First-principles data

r2SCAN predicts that a neutral potassium vacancy (VK) in KNa2NiO2 (I4/mmm, No. 139) (30-atom simulation cell) (remark: doubtful: the average over energy may be far from the value at the Fermi level itself, and can even change the other way) has an electronic density of states near the Fermi level (within about 0.4 eV) of 0.280 states/eV per atom and a spin polarization around the Fermi energy of -98.79 %.
PBEsol gives the (11-20) surface of CoCu3Al6 (P3m1) (8.1 Å film) a work function Φ of 4.64 eV.
sX-LDA gives the (100) facet of Al5P2Sb3 (Imm2, No. 44) (4.2-Å-thick slab) a calculated bandgap energy of 1.99 eV.
LDA gives a substitutional tellurium impurity at the antimony site (TeSb) in Ag2GeSbS4 (Pmn21, No. 31) (1-in-4 replacement) an electronic density of states near the Fermi level (within about 0.4 eV) of 0.147 states/eV per atom.
OFR2 predicts that a substitutional bismuth impurity at the tin site (BiSn) in A15 Mo3Sn (1-in-8 replacement) (remark: doubtful: it includes the strain energy of another functional's geometry) has a substitution energy of 1.71 eV.
HSE06 predicts that a neutral tin vacancy (VSn) in BaAu2SnSb (I-4m2, No. 119) (25-atom cell, chemical potentials of the pure elements) (remark: doubtful: it includes the strain energy of another functional's geometry) has a formation energy of 0.37 eV.
optB88-vdW predicts that the (010) facet of Ta2WMo2 (Fmm2, No. 42) (4.6-Å-thick slab) has a work function Φ of 4.85 eV.
optB86b-vdW gives the (10-11) facet of GeSi5 (R32, No. 155) (H-capped slab of thickness 11.1 Å) (remark: doubtful: it includes the strain energy of another functional's geometry) a surface energy referenced to the bulk and molecular H2 of 0.452 J/m^2.
r2SCAN predicts that a substitutional lithium impurity at the magnesium site (LiMg) (12-fold site) in Mg2ScCu (C2/m, No. 12) (1-in-16 replacement) has an a-axis length of 6.338 Å, a unit-cell edge length b of 6.339 Å, a length of lattice vector c of 8.382 Å, a doped-site bond distance d_avg, averaged over the 12 nearest neighbours of 3.200 Å and a volumetric strain based on volume per atom of -0.203 %.
mBEEF gives a neutral cadmium vacancy (VCd) (next to 4 S) in Cd3S2Te (P3m1, No. 156) (24-atom simulation cell) a calculated largest energy gap near the Fermi level of 1.272 eV and a calculated electronic gap between occupied and empty levels of 0.000 eV.
MACE-MPA-0 (machine-learned potential) predicts that a substitutional zinc impurity at the gallium site (ZnGa) (site 4 of 7) in Ga7AlP2As6 (R3m, No. 160) (1-in-21 replacement) has a substitution energy of 0.21 eV.
When Fe5Ge3 (B8_2, P63/mmc) is measured, the saturation moment per atom is 1 μB (0 K). rVV10 predicts that Fe5Ge3 (Im-3m, No. 229) has a net magnetization of 0.50 Bohr magnetons per atom.
r2SCAN gives the (110) facet of Nb3Cr (Fm-3m, No. 225) (6.7-Å-thick slab) a work function Φ of 4.61 eV.
BEEF-vdW gives the (110) facet of Fe4ZnGa (C2/m, No. 12) (14.0-Å-thick slab) (remark: doubtful: it includes the strain energy of another functional's geometry) an E_surf of 2.33 J/m^2.
r2SCAN predicts that a substitutional bromine impurity at the selenium site (BrSe) (site 3 of 4) in MgZnSSe (Pm, No. 6) (dopant: Br, 25%) has an a-axis length of 7.053 Å, a unit-cell edge length b of 4.074 Å, a length of lattice vector c of 13.08 Å, a doped-site bond distance d_avg, averaged over the 4 nearest neighbours of 2.790 Å and a volumetric strain based on volume per atom of 3.511 %.
PBEsol gives TiCoIr (Imma, No. 74) an electronic density of states near the Fermi level (within about 0.4 eV) of 1.359 states/eV per atom.